We ran B3PW91 on diamond cubic Si (space group Fd-3m) and found that its calculated E_gap is 1.72 eV. Experimentally, it has a band gap of 1.1 eV (crystalline).

When the (11-20) face of rhombohedral ordered MgS0.5Se0.5 (space group R3m, no. 160) (thickness t = 4.1 Å) is calculated with MACE-MPA-0 (machine-learned potential), the γ_surf is 0.40 J m⁻².